At the optB88-vdW//rev-vdW-DF2 level, CH3CH2I adsorbed on Mo(110) with a precoverage of 2.9 (CH3)3CN nm⁻² (surface cell area 1.75 nm²) (remark: the same calculation in rev-vdW-DF2 missed its lab check on clean surfaces; the clean surface's cell may differ in width) shows an adsorption energy relative to that on the clean surface (positive = destabilized) of 0.37 eV.